DFT results

Within transition-state theory on ωB97M-V//r2SCAN+rVV10, the reaction O-[C3H9Si]* + HfCp2Me2 → O-Hf(C5H5)2Me* + [C3H9Si]Me (HfCp2Me2 = bis(cyclopentadienyl)dimethylhafnium) at a full inhibitor layer of (dimethylamino)trimethylsilane (bound by SiMe3(NMe2) + H* → SiC3H9* + C2H7N; 2.8 per nm²) on amorphous SiO2 with 4.1 OH per nm² (1.45 nm² cell, gas at 10 Pa) (remark: not checked against measurements; a higher saddle may lie on the way; from a constrained structure, not a true saddle; one patch of a glass that a learned potential made; the slab has a lower form; with estimated vibrations) is found to have a log10 of the rate constant of the reaction from the adsorbed state in s⁻¹ (250 °C) of -16.3.